DFT results

CH2C(O)CHCC adsorbed on the Rh (100) facet was studied in RPBE//rev-vdW-DF2 (remark: the same calculation in rev-vdW-DF2 missed its lab check), where its formation energy (against CH4(g), H2O(g) and H2(g)) equals 7.00 eV.
Within HISS, oxygen vacancy near the SiO2/Si(110) interface (a-SiO2, 4.3 Å from interface 1, 2-Si-bonded site, E_F at Si VBM, chemical potential from the O2 molecule) (remark: one site in one model; not checked against measurements) is found to have a formation energy (charge +2) of 8.12 eV, a formation energy (charge +1) of 8.04 eV and a formation energy (charge 0) of 5.86 eV.